Simulation summary

magnesium hexafluorostannate (MgSnF6) [R-3, no. 148], (11-20) surface, 10.6 Å slab; HSE06 hybrid DFT; calculated direct band gap 7.189 eV
hafnium disulfide (HfS2) [R-3m, no. 166], 2D form, 2L; GW (G₀W₀@HSE06); calculated direct band gap 3.684 eV
SnHgSe2 [R3m], sheet, 3 layers; HSE06 hybrid DFT (remark: doubtful: the run may have ended in a false, metastable or unconverged electronic or spin state); calculated direct band gap 0.427 eV
CsLiPbSe2, (001)-cut slab, roughly 10 angstroms thick, using the ordered phase's crystallographic axes; GGA-PBEsol; calculated direct band gap 1.624 eV